Calculated properties

compound & case & theory & remark & result \\
\hline
amorphous InGaZnO$_4$ & Ga atom (bonded to 4 O; 2.81 Å from the defect) at an O vacancy holding two H (charge 0; as two H on metals; the missing O was bonded to 2 In and 1 Ga; nearest metals In at 2.0 Å, Ga at 2.0 Å, In at 2.9 Å, Ga at 3.6 Å and Ga at 3.9 Å) & HSE06 on r2SCAN geometries & such values missed their lab check; a learned potential made the glass; includes a lasting rearrangement of the glass & ⁷¹Ga C_Q -8.7 MHz \\
amorphous Ga$_2$O$_3$ & Ga atom (bonded to 5 O; 3.38 Å from the defect) at an O vacancy holding two H (charge +2; as one H on metal and a hydroxyl; the missing O was bonded to 3 Ga; nearest metals Ga at 1.8 Å, Ga at 1.9 Å, Ga at 2.2 Å, Ga at 2.8 Å and Ga at 2.9 Å) & r2SCAN & such values missed their lab check; a learned potential made the glass & ⁷¹Ga C_Q -17.0 MHz; quadrupolar asymmetry parameter η$_Q$ 0.80 \\
amorphous In-Ga-Zn oxide (In:Ga:Zn = 1:2:1) & Ga atom (bonded to 5 O at 1.88 to 2.04 Å) (the lower in coupling of 2 such), defect-free, quenched sample 4 & r2SCAN & such values missed their lab check; a learned potential made the glass & ⁷¹Ga C_Q -10.8 MHz; quadrupolar asymmetry parameter η$_Q$ 0.89 \\
amorphous In-Ga-Zn oxide (In:Ga:Zn = 2:1:1) & Ga atom (bonded to 4 O at 1.82 to 1.90 Å), defect-free, quenched sample 4 & LAK on r2SCAN geometries & such values missed their lab check; a learned potential made the glass & ⁷¹Ga C_Q 21.0 MHz \\